Computed values

* monoclinic HfO2 in P21/c, C on O's site next to a vacancy of O, on the O site with 4 Hf neighbours at a mean 2.20 Å and the O site with 4 Hf neighbours at a mean 2.20 Å, net spin 1 μB at charge -1 and 0 μB at charge -2, in a metastable form at charge -1: r2SCAN meta-GGA (remark: the host also self-traps holes; such barriers missed their lab check, and real ones can be far lower) classical capture barrier from the configuration-coordinate curves (hole capture at charge -2) 2.49 eV, Marcus capture barrier (hole capture at charge -2) 2.36 eV
* ZrSiO4 in I41/amd, vacancy of Si, net spin 1 μB at charge -3 and 0 μB at charge -4: HSE06 + one-dimensional multiphonon theory (remark: one charge is never the lowest (negative U); the carrier changes its orbital on the way; from an extrapolated curve; other routes probably dominate; such values missed their lab check badly, and real capture can be far faster) direct multiphonon capture cross-section at 300 K (hole capture at charge -4) 6.9e-18 cm², direct multiphonon capture cross-section at 150 K (hole capture at charge -4) 3.7e-18 cm², direct multiphonon capture cross-section at 450 K (hole capture at charge -4) 1.5e-17 cm², direct multiphonon capture coefficient at 300 K (hole capture at charge -4) 4.2e-11 cm³/s, activation energy of the capture cross-section near 300 K (hole capture at charge -4) 0.04 eV
* GaN, Cd–Fe complex (Cd$_{\mathrm{Ga}}$–Fe$_{\mathrm{Ga}}$), charge -1, spin 5/2, about Cs symmetry, nucleus: Ga with 4 N at 1.90 to 1.95 Å, 3.24 Å from the atom with the most spin, mean of 2 alike: PBEsol on HSE06 geometries quadrupole coupling eQVzz/h of ⁶⁹Ga -11.3 MHz, net spin on the atom (in its Voronoi cell) 0.013 electrons
* heavily doped AlAs (F-43m) with 3.12% substitution of Al by Sn ([Sn] = 6.8×10²⁰ cm⁻³), periodic array of neutral dopants, at the undoped r2SCAN lattice, no spin-orbit coupling: LAK on r²SCAN geometries (remark: not checked against measurements; its carriers are neither clearly free nor bound) shift of the valence band edge on doping (aligned at the host's cores) -0.030 eV, spectral weight kept by the valence band edge 99 %, share of the valence band edge on Sn 1.2 %, spin splitting of the valence band edge (minority minus majority) 0.003 eV, shift of the conduction band edge on doping (aligned at the host's cores) -0.044 eV, spectral weight kept by the conduction band edge 99 %
* non-crystalline Si$_{3}$N$_{4}$ with surface concentrations [NH$_{2}$] = 4.3 nm⁻² and [NH] = 4.3 nm⁻², etch step (*N)2Si(OH)2 + H2O(g) + H2O(g) → (*N)Si(OH)3 + *NH + H2O(g) (H2O breaking the Si-N back bond, with a second H2O as the proton's relay; once the site has reacted with 1 H2O), at the Si that starts bonded to O at 1.63, O at 1.66, N at 1.75 and N at 1.79 Å, whose 1.75 Å bond breaks, 1.16 nm² cell: transition-state theory on rev-vdW-DF2//r²SCAN+rVV10 (remark: r2SCAN+rVV10 missed its lab check on barriers; its edge-sharing tetrahedra may be unusually reactive; one patch of a glass that a learned potential made; one site of one small amorphous model; the surface is metastable, as it has a lower form) log10 of the rate constant of crossing the barrier in s⁻¹ (from the adsorbed state, 25 °C) -16.5, log10 of the rate constant of crossing the barrier in s⁻¹ (from the adsorbed state, 250 °C) -4.6, log10 of the rate constant of crossing the barrier in s⁻¹ (from the adsorbed state, 600 °C) 1.8
* solid Ti(C9H27Si4)(NMe2)3 (C9H27Si4 has SMILES C[Si](C)(C)[Si-]([Si](C)(C)C)[Si](C)(C)C), molecular crystal, space group R3c, 2 formula units per primitive cell, hypothetical packing copied from the Hf analogue: r²SCAN-D4//rev-vdW-DF2 (remark: the same calculation in rev-vdW-DF2 missed its lab check on differences between like compounds; melting and decomposition are ignored; this method overstates metal-organics' vapor pressures, on average over tenfold) log10 of the vapor pressure in Pa (25 °C) -3.1, log10 of the vapor pressure in Pa (150 °C) 2.9, log10 of the vapor pressure in Pa (200 °C) 4.4, log10 of the vapor pressure in Pa (250 °C) 5.6, sublimation temperature at a vapor pressure of 1 Torr 401 K
* inward diffusion of C at the Sc-terminated ScSi(010) surface, axes c < a < b, 1.7 C atoms/nm², from its most stable site up to 2.15 Å deep to that 2.15 to 4.3 Å deep: BEEF-vdW + harmonic transition-state theory on rescaled rev-vdW-DF2 geometries and vibrations (remark: not checked against measurements; a host atom moved far off its site) log10 of the rate constant in s⁻¹ (200 °C) -4.7, log10 of the rate constant in s⁻¹ (300 °C) -1.7, log10 of the rate constant in s⁻¹ (400 °C) 0.4
* Ge(001)-(2×1) with all other surface sites capped by Cl, reaction GaCl3(g) → GaCl2* + Cl* (dissociative adsorption) at the two atoms of one dimer (bare Ge and bare Ge), 2.56 nm² cell: HSE06-D3(BJ)//r²SCAN+rVV10 (remark: r2SCAN+rVV10 missed its lab check on barriers; a higher saddle may lie on the way; a lower path may exist; the saddle covers only a later part of the step; the saddle covers only part of the step) reverse barrier 0.11 eV
* Si$_{2}$CN$_{4}$ in Aea2, Ti in an interstitial position (Ti$_{\mathrm{i}}$): DD-RSH-CAM (remark: a lower state may be missing; the carriers may be the host's own; a charge may not be stable; a further charge may be stable; this method missed its lab check) lowest stable charge -4 e
* monoclinic ZrO$_{2}$ in P2$_{1}$/c, C–Hf complex (C$_{\mathrm{O}}$–Hf$_{\mathrm{Zr}}$), charge +1, spin 1/2, on the O site with 3 Zr at a mean 2.09 Å, about C1 symmetry, nucleus: O with 3 Zr at 2.05 to 2.15 Å, 2.75 Å from the atom with the most spin: HSE06 hybrid DFT (remark: the sign means little, as η is near 1) quadrupole coupling eQVzz/h of ¹⁷O 0.54 MHz, field-gradient asymmetry η 0.91
* Ti$_{5}$Si$_{3}$ in P6$_{3}$/mcm, Ar trapped at a vacancy of Si, Ar next to 8 Ti, including the vacancy's formation, Ar taken from Ar gas, removed Si referred to the pure element: PBEsol on rescaled r²SCAN geometries (remark: not checked against measurements) solution energy (without zero-point energy) 7.81 eV, solution energy (with zero-point energy from r2SCAN) 7.84 eV
* process SiF$_{2}$(NHSiH$_{3}$)$_{2}$ + H$_{2}$O$_{2}$ → SiH$_{3}$(NH$_{2}$) + SiF$_{2}$(OOH)(NHSiH$_{3}$) in the aqueous phase, undissociated molecules at 1 mol/L in pure water, no explicit solvent: r²SCAN-D4/SMD//B3LYP-D4 (remark: checked against only a few measurements) Gibbs energy of reaction at 25 °C -7.5 kJ/mol
* aqueous cleavage of the Ga-N bond of Ga(OH)$_{2}$(H$_{2}$O)-NHGa(OH)$_{2}$(H$_{2}$O) (a cluster model of GaN) by H$_{2}$O$_{2}$ (keeping its O-O bond), 3 further explicit waters, etchant at 1 mol/L, a path on which the metal first binds the new group: LC-ωPBE-D3(BJ)/SMD//B3LYP-D4 (remark: this method missed its lab check; the metal has fewer neighbors than in many solids, so may react far more easily than its film; the metal may hold too few waters; ωB97M-V's barriers on metals are below measured ones; forms with a further bridge, which can be much lower, were left out) log10 of the Eyring rate per bond in s⁻¹ (25 °C, 1 mol/L of etchant) -1.5
* the gas-phase protolysis BCl(NH2)2 + NH3 → B(NH2)3 + HCl: transition-state theory with Eckart tunneling on PW6B95-D3(BJ)//ωB97X-D3(BJ) (remark: the same calculation in ωB97M-V missed its lab check on rates) log10 of the rate constant in cm³ molecule⁻¹ s⁻¹ (100 °C, high-pressure limit) -20.2, log10 of the rate constant in cm³ molecule⁻¹ s⁻¹ (200 °C, high-pressure limit) -18.8, log10 of the rate constant in cm³ molecule⁻¹ s⁻¹ (300 °C, high-pressure limit) -17.8, log10 of the rate constant in cm³ molecule⁻¹ s⁻¹ (400 °C, high-pressure limit) -17.1
* Al(C2H5)Cl2 adsorbed on Al-terminated D023-ZrAl3(110): detailed balance with unit sticking on optB88-vdW//rev-vdW-DF2 (remark: the same calculation in rev-vdW-DF2 missed its lab check on binding energies) log10 of the desorption rate constant in s⁻¹ (200 °C) -3.0, log10 of the desorption rate constant in s⁻¹ (300 °C) 0.6, log10 of the desorption rate constant in s⁻¹ (400 °C) 3.0
* GaN in the NaCl (B1) structure containing 4.17% beryllium and 4.17% tin on the metal sites, stress-free, one quasi-random Ga44Be2Sn2N48 cell: r²SCAN+rVV10 effective coordination number of N 5.6, mean bond length of N 2.087 Å